Computed values

Q: What does r2SCAN+rVV10 give for CaAg2SiTe4 [I222]?
A: The N(E_F) including spin-orbit coupling is 0.03 per eV per atom.

Task: estimate the DFT-r2SCAN result for WBiY2O8 [Cmmm].
Answer: N(E_F) including spin-orbit coupling 0.16 per eV per atom

Q: What does DFT-r2SCAN give for LaYbOs2Si2 [P4mm]?
A: The N(E_F) including spin-orbit coupling is 1.15 per eV per atom.

Task: estimate the r2SCAN+rVV10 result for SnInSbS [R3m].
Answer: N(E_F) including spin-orbit coupling 0.005 per eV per atom

Task: estimate the DFT-r2SCAN result for BiGaPt2 [P21/m].
Answer: N(E_F) including spin-orbit coupling 0.41 per eV per atom

Q: What does DFT-r2SCAN give for alpha-AlYbB4?
A: The N(E_F) including spin-orbit coupling is 0.46 per eV per atom.

Q: What does DFT-r2SCAN give for SnAg2La8 [C2/m]?
A: The N(E_F) including spin-orbit coupling is 1.02 per eV per atom.

Q: What does r2SCAN+rVV10 give for Bi2Ga2Y5 [Cmce]?
A: The N(E_F) including spin-orbit coupling is 0.27 per eV per atom.

Task: estimate the DFT-r2SCAN result for Bi2Ag2BaO6 [C2/m].
Answer: N(E_F) including spin-orbit coupling 0.04 per eV per atom

Q: What does DFT-r2SCAN give for Rh5TiHf2 [Pbam]?
A: The N(E_F) including spin-orbit coupling is 0.47 per eV per atom and the cohesive energy with SOC is 6.31 eV/atom.

Q: What does DFT-r2SCAN give for Tl2Pd5Li [I4/mmm]?
A: The N(E_F) including spin-orbit coupling is 0.42 per eV per atom.

Q: What does DFT-r2SCAN give for SnPt2Ca2 [C2/c]?
A: The N(E_F) including spin-orbit coupling is 0.50 per eV per atom.

Task: estimate the DFT-r2SCAN result for Ni2RhIr [Cm].
Answer: N(E_F) including spin-orbit coupling 1.31 per eV per atom and cohesive energy with SOC 5.18 eV/atom

Q: What does DFT-r2SCAN give for Au3Pt2Ba8 [C2/m]?
A: The N(E_F) including spin-orbit coupling is 0.69 per eV per atom.

Q: What does r2SCAN+rVV10 give for RuAg3I2Cl6 [C2/m]?
A: The N(E_F) including spin-orbit coupling is 0.46 per eV per atom.

Task: estimate the DFT-r2SCAN result for Mo4W2NbTa2 [C2/m].
Answer: N(E_F) including spin-orbit coupling 0.41 per eV per atom